| Crystal | Symmetry | Case | Method | Volume per atom [Å3/atom] |
|---|---|---|---|---|
| Bi2SSeTe | R3m | biaxial ε_∥ = -1%, (0001) plane | SevenNet-l3i5+D3(BJ) (machine-learned potential) | 28.6 |